First-principles data

harmonic transition-state theory on RPBE//rev-vdW-DF2 run on dissociation of adsorbed CH3C(O)2CHC(CH2)O into adsorbed CH3C(O)2CC(CH2)O and H on Mo(111) finished: log10 k_fwd (s⁻¹) at 200 °C = 4.7, log10 k_fwd (s⁻¹) at 300 °C = 6.2, log10 k_fwd (s⁻¹) at 400 °C = 7.3, log₁₀(k_−1/s⁻¹), reverse step, per site with θ = 1 for each reacting adsorbate, T = 300 °C = 5.3
harmonic transition-state theory on optB88-vdW//rev-vdW-DF2 run on CCCC* + C2* formation from open-chain C6* on the Ru(0001) slab, chain-C6: a chain of bare carbon atoms (remark: the same calculation in rev-vdW-DF2 missed its lab check on barriers) finished: log10 k_fwd (s⁻¹) at 200 °C = -1.7, log10 k_fwd (s⁻¹) at 300 °C = 0.8, log10 k_fwd (s⁻¹) at 400 °C = 2.5, log₁₀(k_−1/s⁻¹), reverse step, per site with θ = 1 for each reacting adsorbate, T = 300 °C = 1.4
harmonic transition-state theory on rev-vdW-DF2 run on the reaction cyclo[CCHCH(O)CHCHCH]* → cyclo[CCCH(O)CHCHCH]* + H* on Rh(211) (remark: this method missed its lab check on barriers) finished: log10 k_fwd (s⁻¹) at 200 °C = 11.4, log10 k_fwd (s⁻¹) at 300 °C = 11.7, log10 k_fwd (s⁻¹) at 400 °C = 12.0, log₁₀(k_−1/s⁻¹), reverse step, per site with θ = 1 for each reacting adsorbate, T = 300 °C = 7.1